According to ωB97X-D3(BJ), the transition state of the gas-phase protolysis Sc(acac)3 + HI → Sc(acac)2I + Hacac (singlet path, step 1 of 2; Hacac: acetylacetone (enol), acac: acetylacetonate) has a magnitude of the imaginary frequency of 596 cm-1 and a total Hirshfeld charge on the first reactant's atoms of 0.22 e.